Within r2SCAN meta-GGA, Zr-doped Pca21 HfO<sub>2</sub>, 50% of cation sites, with (100)-layered dopants occupying adjacent cation planes in sequence (no applied stress, Hf<sub>16</sub>Zr<sub>16</sub>O<sub>64</sub> supercell, polarization reversed uniformly by way of the tetragonal phase) (remark: the same calculation in r2SCAN+rVV10 missed its lab check; real films switch at far lower fields) is found to have an intrinsic coercive field for forward switching, from the steepest slope of the energy path of 14.2 MV/cm and an E<sub>c</sub>,int from the path's maximum slope, backward direction of 14.3 MV/cm.

Within r²SCAN-D4//ωB97X-D3(BJ), the gas-phase dissociative electron attachment e⁻ + GeHEt → GeEt + H⁻ (remark: not checked against measurements) is found to have a 0 K thermochemical limit for the reaction of 2.16 eV.

aqueous-phase rupture of the Si–O linkage by the HF/H<sub>3</sub>O⁺ pair in titanium silicate modeled as the cluster Si(OH)<sub>3</sub>-OTi(OH)<sub>3</sub> (3 extra explicit H2O, [preassociated etchant] = 1 M, associative mechanism) was studied in PBE0-D3(BJ)/SMD//B3LYP-D4 (remark: this method missed its lab check; includes the metal's uptake of water; the metal may hold too few waters; forms with a further bridge, which can be much lower, were left out), where its ΔG of the reactant complex vs. separated reactants (25 °C) equals -0.2 kJ mol⁻¹, its relative Gibbs energy of TS1 (Si-F formation, 25 °C, separated reactants taken as zero) equals 41.6 kJ mol⁻¹, its G(first intermediate, adduct) − G(separated reactants) at 25 °C equals 13.9 kJ mol⁻¹, its G<sub>rel</sub> of the 2nd TS (H transfer, 25 °C, reference: reactants at infinite separation) equals 15.3 kJ mol⁻¹, its ΔG(IM2) relative to isolated reactants (adduct, T = 25 °C) equals 8.2 kJ mol⁻¹ and its Gibbs energy ΔG of transition state 3 (hydrogen transfer step) with respect to infinitely separated reactants at 25 °C equals 37.6 kJ mol⁻¹.

Within HSE06 hybrid DFT, an N dangling bond (backed by two Si) near the interface of SiO2 on Si3N4 (model 2) (5.1 Å into the amorphous Si3N4 from interface 1) (remark: one site in one model; the glass itself may hold the carrier; this method missed its lab check) is found to have a thermodynamic transition level ε(+1/0) relative to the valence band maximum of amorphous Si<sub>3</sub>N<sub>4</sub> of 0.29 eV, a (+1/0) charge transition level below the CBM of amorphous Si<sub>3</sub>N<sub>4</sub> of 4.16 eV, a thermodynamic transition level ε(+1/0) relative to the valence band maximum of amorphous SiO<sub>2</sub> of 3.05 eV and a (+1/0) charge transition level below the CBM of amorphous SiO<sub>2</sub> of 4.43 eV.